Calculated properties

## RaBa3SrO(O2)4 (I4mm, No. 107)
HSE06 results
calculated bandgap energy: 3.4 eV

## 2H delafossite CuInO2
HSE06 results
calculated bandgap energy: 1.7 eV

## Sc4Nb4F27 (P-1)
HSE06 results
calculated bandgap energy: 0.6 eV

## Zn22Be3S24 (P1, No. 1)
r2SCAN results
calculated bandgap energy: 2.5 eV